Task: estimate the PBEsol result for a neutral missing silicon atom in ZrGe$_3$Si$_2$N$_8$ in R$\bar{3}$m (28 atoms/cell).
Answer: mean outward shift of the defect site's first shell of neighbours 0.225 Å and largest shift of a host atom 0.270 Å

Q: What does r2SCAN give for neutral indium on the aluminum site (next to 4 P) in Al$_2$In$_2$P$_3$As in Pmm2 (32 atoms/cell)?
A: The mean outward shift of the defect site's first shell of neighbours is 0.147 Å and the largest shift of a host atom is 0.149 Å.

Q: What does r2SCAN give for a neutral lattice vacancy (site 1 of 2) in dhcp aluminium (36 atoms/cell)?
A: The mean outward shift of the defect site's first shell of neighbours is -0.029 Å and the largest shift of a host atom is 0.035 Å.

Task: estimate the PBEsol result for a neutral missing antimony atom in α-trimagnesium diantimonide (-1.5% biaxial strain in the (0001) plane, 45-atom supercell).
Answer: mean outward shift of the defect site's first shell of neighbours -0.070 Å and largest shift of a host atom 0.554 Å

Q: What does PBEsol give for a neutral missing iridium atom in IrSrP in P2$_1$3 (24 atoms/cell)?
A: The mean outward shift of the defect site's first shell of neighbours is 0.054 Å and the largest shift of a host atom is 0.091 Å.

Task: estimate the PBEsol result for a neutral missing arsenic atom (next to 1 Ga and 3 In) in CuPt-ordered GaInAs$_2$ (28 atoms/cell).
Answer: mean outward shift of the defect site's first shell of neighbours -0.254 Å and largest shift of a host atom 0.518 Å

Q: What does PBEsol give for a neutral O vacancy (site 4 of 7) in K3B2Ta2NbO12 in Amm2 (40-atom cell)?
A: The mean outward shift of the defect site's first shell of neighbours is 0.061 Å and the largest shift of a host atom is 0.199 Å.

Task: estimate the PBEsol result for neutral niobium on the zirconium site in NbZrN$_2$ in P3m1 (36 atoms/cell).
Answer: mean outward shift of the defect site's first shell of neighbours -0.031 Å and largest shift of a host atom 0.034 Å

Q: What does PBE give for a neutral missing zinc atom in HfFe$_2$ZnO$_6$ in R3 (40 atoms/cell)?
A: The mean outward shift of the defect site's first shell of neighbours is 0.131 Å and the largest shift of a host atom is 0.254 Å.

Q: What does PBE give for a neutral missing bromine atom in beryllium dibromide in P3$_1$21 (27 atoms/cell)?
A: The mean outward shift of the defect site's first shell of neighbours is 0.806 Å and the largest shift of a host atom is 1.638 Å.

Task: estimate the PBEsol result for a neutral missing titanium atom in tetragonal perovskite lead titanium oxide (30 atoms/cell).
Answer: mean outward shift of the defect site's first shell of neighbours 0.211 Å and largest shift of a host atom 1.091 Å

Q: What does r2SCAN give for neutral boron on the gallium site (site 2 of 5) in Ga$_5$BP$_6$ in P3m1 (36 atoms/cell)?
A: The mean outward shift of the defect site's first shell of neighbours is -0.277 Å and the largest shift of a host atom is 0.297 Å.

Q: What does PBEsol give for a neutral missing titanium atom (16-fold site) in TiBe$_3$ in C2/m (36 atoms/cell)?
A: The mean outward shift of the defect site's first shell of neighbours is -0.001 Å and the largest shift of a host atom is 0.163 Å.

Task: estimate the PBEsol result for a neutral N vacancy (site 4 of 6) in YScInN3 in P3m1 (36-atom cell).
Answer: mean outward shift of the defect site's first shell of neighbours 0.128 Å and largest shift of a host atom 0.134 Å

Task: estimate the r2SCAN result for a neutral missing silicon atom in sinoite (disilicon dinitride oxide) (30 atoms/cell).
Answer: mean outward shift of the defect site's first shell of neighbours 0.138 Å and largest shift of a host atom 0.365 Å

Q: What does PBEsol give for neutral selenium on the magnesium site (site 2 of 4) in Mg$_4$Se$_3$Te in Cm (32 atoms/cell)?
A: The mean outward shift of the defect site's first shell of neighbours is 0.058 Å and the largest shift of a host atom is 0.262 Å.

Task: estimate the PBE result for a neutral Mg vacancy in wurtzite MgO in P63mc (under +2.25% of biaxial strain in the (0001) plane, 36-atom cell).
Answer: mean outward shift of the defect site's first shell of neighbours 0.199 Å and largest shift of a host atom 0.236 Å

Task: estimate the r2SCAN result for a neutral missing nitrogen atom (site 2 of 4) in TiZr$_2$HfN$_4$ in Pmm2 (32 atoms/cell).
Answer: mean outward shift of the defect site's first shell of neighbours 0.029 Å and largest shift of a host atom 0.073 Å

Task: estimate the r²SCAN+D3(BJ) result for a neutral missing antimony atom (6-fold site) in orthorhombic antimony(III) selenide (40 atoms/cell).
Answer: mean outward shift of the defect site's first shell of neighbours -0.057 Å and largest shift of a host atom 0.412 Å

Q: What does LDA give for a neutral missing strontium atom in ZrSrN$_2$ in R$\bar{3}$m (28 atoms/cell)?
A: The mean outward shift of the defect site's first shell of neighbours is 0.096 Å and the largest shift of a host atom is 0.107 Å.

Q: What does r2SCAN give for a neutral Mg vacancy in MgSn2SSe2 in P-3m1 (24-atom cell)?
A: The mean outward shift of the defect site's first shell of neighbours is 0.172 Å and the largest shift of a host atom is 0.310 Å.

Task: estimate the r2SCAN result for a neutral N vacancy (next to 6 Nb) in ZrNb3C2N2 in P3m1 (32-atom cell).
Answer: mean outward shift of the defect site's first shell of neighbours 0.008 Å and largest shift of a host atom 0.109 Å

Task: estimate the PBEsol result for a neutral missing hafnium atom in NbHfCN in P$\bar{6}$m2 (32 atoms/cell).
Answer: mean outward shift of the defect site's first shell of neighbours 0.053 Å and largest shift of a host atom 0.069 Å

Task: estimate the PBE result for a neutral missing oxygen atom (site 1 of 3) in lanthanum yttriate in Cm (+4.5% biaxial strain in the (10$\bar{1}$0) plane, 30-atom supercell).
Answer: mean outward shift of the defect site's first shell of neighbours 0.084 Å and largest shift of a host atom 0.128 Å